| Compound | Symmetry | System | Theory | Average volume per atom [Å^3/atom] |
|---|---|---|---|---|
| NiCo2Fe | P4/mmm | - | GGA-PBE | 11.1 |
| VCuKN2 | P-4m2 | [110] axis strained uniaxially by +2% | GGA-PBEsol | 15.2 |
| TaScB2 | Pmn21 | [010] axis strained uniaxially by +0.75% | PET-MAD-S 1.6 (machine-learned potential) | 12.0 |
| HgCdTe2 | P3m1 | - | PW91 | 37.1 |